Crystal & Symmetry & System & Functional & Remark & Result \\
\hline
YBiO3 & Pnma & Pb on Bi's site & HSE & further charges may be stable & transition level above valence band (+1/-1) 0.77 eV; transition level below conduction band (+1/-1) 3.17 eV \\
YBS$_3$O$_{12}$ & C2/c & $\mathrm{O_{i}}$ & DD-RSH-CAM & - & transition level above valence band (-1/-2) 6.07 eV; transition level below conduction band (-1/-2) 4.53 eV \\
Sr$_2$CuGaO$_3$S & P4/nmm & $\mathrm{V_{S}}$ & DD-RSH-CAM & further charges may be stable & transition level above valence band (+2/+1) 1.20 eV; transition level below conduction band (+2/+1) 1.89 eV; transition level above valence band (+1/0) 1.24 eV; transition level below conduction band (+1/0) 1.85 eV \\
Sc$_2$Se$_2$S & C2/m & $\mathrm{V_{Se}}$ & r2SCAN with HSE06 band edges & further charges may be stable & transition level above valence band (+2/+1) 1.48 eV; transition level below conduction band (+2/+1) 0.05 eV; transition level above valence band (+1/0) 1.52 eV; transition level below conduction band (+1/0) 0.01 eV \\
Sr$_3$ScP$_3$ & P2$_1$/c & $\mathrm{O_{P}}$, reduced coordinates (0.38, 0.08, 0.66), position 4e & HSE & - & transition level above valence band (+1/0) 2.02 eV; transition level below conduction band (+1/0) 0.33 eV \\
Cu2HgSiTe3Se & Cm & Al on Si's site & HSE & - & transition level above valence band (0/-1) 0.02 eV; transition level below conduction band (0/-1) 0.68 eV \\
Ba(NO$_3$)Cl & Pnma & $\mathrm{O_{i}}$ & HSE & - & transition level above valence band (+2/+1) 0.38 eV; transition level below conduction band (+2/+1) 4.52 eV; transition level above valence band (+1/0) 1.00 eV; transition level below conduction band (+1/0) 3.90 eV; transition level above valence band (0/-2) 3.93 eV; transition level below conduction band (0/-2) 0.97 eV \\
Mg$_2$(SeO$_3$)F$_2$ & Pnma & $\mathrm{F_{O}}$, Wyckoff site 4c, atomic coordinates 0.16, 0.25, 0.1 & r2SCAN with HSE06 band edges & - & transition level above valence band (+1/0) 2.53 eV; transition level below conduction band (+1/0) 4.28 eV; transition level above valence band (0/-1) 4.28 eV; transition level below conduction band (0/-1) 2.52 eV \\
Y3CuSiS7 & P63 & Zr on Y's site & HSE & further charges may be stable & transition level above valence band (+1/0) 1.97 eV; transition level below conduction band (+1/0) 0.78 eV \\
InGaZnO$_4$ & P2/m & ($\mathrm{Li_{Zn}}$ + $\mathrm{Li_{Zn}}$) complex, ordered alloy phase & HSE & - & transition level above valence band (-1/-2) 1.23 eV; transition level below conduction band (-1/-2) 1.76 eV \\
CdZn3Se4 & P-43m & Li on Cd's site & r2SCAN with HSE06 band edges & further charges may be stable & transition level above valence band (0/-1) 0.16 eV; transition level below conduction band (0/-1) 1.94 eV \\
CdSbS$_2$Cl & Pnma & $\mathrm{Sb_{Cd}}$ & r2SCAN with HSE06 band edges & further charges may be stable & transition level above valence band (+3/+1) 0.43 eV; transition level below conduction band (+3/+1) 1.98 eV \\
cubic Y$_2$O$_3$ & Ia$\bar{3}$ & ($\mathrm{F_{O}}$ + $\mathrm{F_{O}}$) complex & HSE & - & transition level above valence band (+2/0) 4.70 eV; transition level below conduction band (+2/0) 0.96 eV; transition level above valence band (0/-1) 5.21 eV; transition level below conduction band (0/-1) 0.44 eV; transition level above valence band (-1/-2) 5.59 eV; transition level below conduction band (-1/-2) 0.07 eV \\
baddeleyite-type HfO$_2$ & - & ($\mathrm{Nb_{Hf}}$ + $\mathrm{Lu_{Hf}}$) complex & PBE0 & - & transition level above valence band (+1/0) 0.66 eV; transition level above valence band (0/-1) 4.40 eV; transition level above valence band (-1/-2) 5.15 eV \\
CdMoTeO6 & P-421m & Mo on Te's site & HSE & further charges may be stable & transition level above valence band (+2/+1) 2.26 eV; transition level below conduction band (+2/+1) 2.07 eV; transition level above valence band (+1/0) 2.89 eV; transition level below conduction band (+1/0) 1.44 eV; transition level above valence band (0/-1) 3.35 eV; transition level below conduction band (0/-1) 0.97 eV \\
WO(P$_2$O$_7$) & C2/m & $\mathrm{F_{O}}$, Wyck. 4i, x/a = 0.01, y/b = 0, z/c = 0.76 & DD-RSH-CAM & further charges may be stable & transition level above valence band (+1/0) 3.29 eV; transition level below conduction band (+1/0) 2.10 eV \\
Sr$_3$TeS$_2$ & Immm & $\mathrm{S_{i}}$ & r2SCAN+rVV10 with HSE06 band edges & - & transition level above valence band (0/-2) 2.24 eV; transition level below conduction band (0/-2) 0.40 eV \\
AuAsOS & P2$_1$ & $\mathrm{F_{O}}$, position 2a, x/a = 0.08, y/b = -0.08, z/c = 0.47 & r2SCAN with HSE06 band edges & - & transition level above valence band (+1/0) 1.47 eV; transition level below conduction band (+1/0) 1.40 eV; transition level above valence band (0/-1) 1.54 eV; transition level below conduction band (0/-1) 1.33 eV \\
rutile GeO$_2$ & - & ($\mathrm{V_{Ge}}$ + $\mathrm{Sb_{Ge}}$) complex & HSE & - & transition level above valence band (-2/-3) 1.90 eV; transition level below conduction band (-2/-3) 1.84 eV \\
c-Si & - & ($\mathrm{F_{i}}$ + $\mathrm{Sb_{Si}}$) complex & HSE & - & transition level above valence band (+2/0) 0.20 eV; transition level below conduction band (+2/0) 0.94 eV \\
trigonal Te & P3$_1$21 & $\mathrm{Cu_{i}}$ & DD-RSH-CAM & - & transition level above valence band (+1/0) 0.45 eV; transition level below conduction band (+1/0) 0.00 eV \\
HgCdS$_2$ & Pmn2$_1$ & $\mathrm{Fe_{Cd}}$ & r2SCAN+rVV10 with HSE06 band edges & - & transition level above valence band (+1/0) 0.93 eV; transition level below conduction band (+1/0) 0.31 eV \\
ScSbSe$_3$ & R3m & $\mathrm{Te_{Sb}}$ & r2SCAN+rVV10 with HSE06 band edges & further charges may be stable & transition level above valence band (+1/-3) 0.33 eV; transition level below conduction band (+1/-3) 0.91 eV \\
SrSnSi3O9 & P-6c2 & O vacancy, site 6k at 0.42 0.29 0.25 & HSE & further charges may be stable & transition level above valence band (+2/0) 2.59 eV; transition level below conduction band (+2/0) 3.14 eV \\